Compound & Space group & Method & Result \\
\hline
TaOBr2Cl & C2/m & r2SCAN+rVV10 & per-atom electron population of the occupied Cl(3p) states 5.3; mean energy of the filled chlorine 3p states measured from the valence band edge -2.26 eV \\
Ba2H3At & P-3m1 & r2SCAN shifted to the HSE06 gap & long-wavelength refractive index 2.10; electronic part of the relative permittivity (εel) 4.39; index of refraction at 589 nm 2.20; zero-frequency electronic birefringence Δn(0) 0.013; optical birefringence at 589 nm 0.032; Abbe number (νd) 14 \\
C11H15NO5 & P-1 & r2SCAN+rVV10 & calculated Eg (direct) 2.47 eV \\
Ga2MgCa3 & P4/mmm & r2SCAN & width of the hyperbolic frequency range 0.00 eV; average interband dielectric loss factor ε″ over the 800–2500 nm band 33 \\
AgPd5Sc3 & P63/mcm & r2SCAN & Fermi-level density of states 0.49 per eV per atom \\
PaBaTlS4 & I4mm & r2SCAN with spin–orbit coupling & valence-band spin splitting 0.00 meV; k-linear spin-splitting coefficient of the valence band 0.05 eV Å; magnitude of the conduction-band spin splitting 0.00 meV \\
AuBiO3 & Cmcm & r2SCAN with spin–orbit coupling & valence-band spin splitting 0.00 meV; k-linear spin-splitting coefficient of the valence band 0.00 eV Å; magnitude of the conduction-band spin splitting 0.00 meV; conduction-band spin-splitting constant α 0.00 eV Å \\
InVTe2O8 & P21/c & r2SCAN & r2SCAN band gap without spin-orbit coupling 3.09 eV \\
RuGaBiO6 & P42nm & r2SCAN & per-atom electron population of the occupied Ga(4p) states 0.7; mean energy of the filled gallium 4p states measured from the valence band edge -4.92 eV; per-atom electron population of the occupied Ru(4d) states 5.7; mean energy of the filled ruthenium 4d states measured from the valence band edge -3.57 eV; per-atom electron population of the occupied O(2p) states 4.9; mean energy of the filled oxygen 2p states measured from the valence band edge -3.65 eV \\
WPtCuO6 & Pc & HSE06 & calculated Eg (direct) 2.33 eV; calculated E_gap with SO coupling 2.24 eV \\
CuPdTa3 & I4mm & r2SCAN & λ_dip (reflectance) 470 nm; R_min at the reflectivity dip 50 % \\
NpYCa2N4 & P2/m & r2SCAN & electron effective mass m* 1.40 m0 \\
Zn4PtIrGe2 & P-6m2 & r2SCAN & CIELAB lightness L* 76; CIELAB a* (+ red, − green) 1; CIELAB b* 0.00; C*ab 1 \\
ZnAs2 & P43212 & r2SCAN & mean atoms-in-molecules (AIM) charge on Zn 0.56 e; mean atoms-in-molecules (AIM) charge on As -0.28 e \\
RhTiHf & P4/nmm & r2SCAN & Ti quadrupolar coupling magnitude 4.96 MHz; highest nuclear quadrupole resonance frequency of titanium 1.06 MHz; principal EFG component Vzz at the Rh site -0.92 ×10²¹ V/m²; Rh-site field-gradient asymmetry parameter 0.00 \\
TiCs2S3 & Cmcm & r2SCAN+rVV10 & conduction-band density-of-states effective mass 2.8 m0; effective density of states in the conduction band at 300 K 1.2e+20 per cm³; energy distance from the lowest conduction band to the next 0.71 eV; mh 0.88 m0; density-of-states mass md* for holes 3.6 m0; valence band effective density of states Nv at 300 K 1.7e+20 per cm³ \\